First-principles data

Calculations on the (100) surface of CoPtCu2 (space group I4/mmm) (5.5 Å film) with MS-B86bl yield a near-Fermi-level density of states (DOS, window half-width ≈ 0.2 eV) of 0.544 states/eV per atom, a DOS spin polarization near E_F of -37.97 % and a largest local magnetic moment (spin contribution) of 2.141 μB.